Formula; Symmetry; Case; Theory; Result
NiIrMn6; P-6m2; using the Mn6IrPt cell parameters; PBE; density of states within about 0.2 eV of the Fermi level 0.855 states/eV per atom
Hf7Sr; Pmm2; (001) in-plane biaxial strain of +2.25%; BLYP; "density of states within about 0.2 eV of the Fermi level 0.970 states/eV per atom; energy relative to the unstrained cell 11.11 meV/atom; mean in-plane stress, positive in tension 3.142 GPa"
Pt3ZrSi3Ge; Pm; under 12 GPa pressure; PBEsol; density of states within about 0.2 eV of the Fermi level 0.383 states/eV per atom
AlCrTi4N2; P-6m2; ε_[0001] = -0.5%, uniaxial; WC; "density of states within about 0.2 eV of the Fermi level 0.641 states/eV per atom; spin polarisation near the Fermi level 0.23 %; largest spin moment on one atom 2.411 μB"